Computed values

| Crystal | Space group | System | Functional | Result |
|---|---|---|---|---|
| ScAgOS | I-4m2, tetragonal | - | r2SCAN | hole mass (harmonic mean over directions) 0.608 m_e |
| W3MoSe8 | Imm2, orthorhombic | under biaxial strain of +0.5% in the (001) plane | GFN1-xTB (tight binding) | hole mass (harmonic mean over directions) 0.810 m_e; energy relative to the unstrained cell 0.394 meV/atom; mean in-plane stress, positive in tension 0.627 GPa |